First-principles data

At the GGA-PBEsol level, Ga2TeSe2 (P1) shows an electron effective mass of 0.13 m_e.
According to MS-B86bl, C₆H₄Br₂O₂Se (No. 7) (under an applied pressure of 2 GPa) (remark: doubtful) has an electron effective mass of 1.09 m_e.
According to rVV10, C₁₄H₁₆Cl₂N₂O₆ (No. 2) (biaxial ε_∥ = -2.4%, (100) plane) (remark: doubtful) has an electron effective mass of 8.24 m_e.
At the mBJ level, BaCF (No. 12) shows an electron effective mass of 1.15 m_e.
At the MS-PBEl level, LiLa2O3H (Immm) (+1.5% shear strain between [100] and [010]) shows an electron effective mass of 0.66 m_e.
At the LAK level, ordered Sn₀.₅Si₂.₅N₄ (No. 6) shows an electron effective mass of 0.52 m_e.
According to PBEsol+D3(BJ), TeAsI (No. 11) (biaxially strained by +2.4% in the (100) plane, cell otherwise fixed) (remark: doubtful) has an electron effective mass of 0.25 m_e.
At the LDA level, chalcopyrite AgGaSe₂ (No. 122) (under +2.25% shear between [110] and [001]) (remark: doubtful: the gap is so narrow that the bands may be inverted) shows an electron effective mass of 0.04 m_e.
According to rVV10, C₆H₂Cl₄ (No. 14) has an electron effective mass of 2.03 m_e.
According to MS-PBEl, ordered NbCoSi₀.₅Ge₀.₅ (No. 115) (ε_[001] = +1.2%, uniaxial) (remark: doubtful) has an electron effective mass of 0.26 m_e.
According to mTASK, the silver copper sulfide Ag₃CuS₂ (No. 88) (biaxial ε_∥ = +0.8%, (001) plane) (remark: doubtful: the result may have an error that comes from the set-up or the analysis) has an electron effective mass of 0.52 m_e.
At the TASK level, the calcium silver sulfide CaAg₂S₂ (No. 164) (under an applied pressure of 20 GPa) shows an electron effective mass of 0.28 m_e.
At the GGA-PBEsol level, Cs₂Rb₂AgAuP₂ (No. 5) (under +1.2% shear between [010] and [100]) shows an electron effective mass of 0.43 m_e.
According to GGA-PBEsol, cubic CsPbCl₃ (biaxially strained by -3% in the (001) plane, cell otherwise fixed) has an electron effective mass of 0.22 m_e.
According to HSE, SrAuO2 (C2/m) (-1% uniaxial strain along [010]) has an electron effective mass of 0.54 m_e.
According to WC, ordered K₀.₅Na₀.₅TaO₃ (No. 38) (remark: doubtful) has an electron effective mass of 0.40 m_e.
At the GGA-PBEsol level, Mg3Nb2Se8 (C2/m) (remark: doubtful) shows an electron effective mass of 1.42 m_e.
As measured, HgS (zinc blende, F-43m) at ambient pressure has an electron mass of 0.05 m_e. At the TPSS level, α-HgS (under an applied pressure of 1.5 GPa) shows an electron effective mass of 0.66 m_e.
At the GGA-PBEsol level, the vanadium tungsten oxide V₂WO₈ (No. 35) (biaxial ε_∥ = -0.5%, (001) plane) shows an electron effective mass of 0.73 m_e.
According to rSCAN, Sr₃GeO₅ (No. 215) has an electron effective mass of 0.40 m_e.
At the r²SCAN level, Pb4SSe2Te (C2/m) (-1.5% biaxial strain in the (001) plane) shows an electron effective mass of 0.15 m_e.
According to r2SCAN+rVV10+SOC, Pb₃Zn₅S₆Te₂ (No. 156) (with the lattice vectors of Cd₃Zn₅S₆Te₂) has an electron effective mass of 0.66 m_e.
According to r2SCAN+rVV10, the tin lead oxide SnPb₃O₆ (No. 146) (remark: doubtful: two programs disagree under rev-vdW-DF2) has an electron effective mass of 0.78 m_e.
At the MS1 level, the scandium gallium nitride Sc₅GaN₆ (No. 12) (biaxial ε_∥ = +2%, (001) plane) (remark: doubtful) shows an electron effective mass of 0.34 m_e.
At the vdW-DF3-opt2 level, the strontium zinc oxide Sr₃ZnO₄ (No. 38) shows an electron effective mass of 0.38 m_e.
According to r²SCAN, the barium scandium oxide Ba₂Sc₂O₅ (No. 123) (under an applied pressure of 3 GPa) has an electron effective mass of 0.72 m_e.
According to r²SCAN, Mg4TiSnO8 (P-1) (-0.5% biaxial strain in the (001) plane) has an electron effective mass of 1.19 m_e.
According to GGA-PBEsol, SrMg₂Sb₂O₈ (No. 148) has an electron effective mass of 0.33 m_e.
At the TASK level, C₁₈H₄I₄N₄S₄ (No. 2) (under an applied pressure of 2 GPa) (remark: doubtful) shows an electron effective mass of 1.88 m_e.
At the TASK level, Au₂HgSiSTe₃ (No. 8) shows an electron effective mass of 0.26 m_e.
At the HSE level, CuBSSe (No. 9) (under an applied pressure of 12 GPa) shows an electron effective mass of 0.37 m_e.
At the HSE level, Al₂B₄As₃PSb₂ (No. 8) ([010] axis strained by +3%, remaining dimensions unchanged) shows an electron effective mass of 0.17 m_e.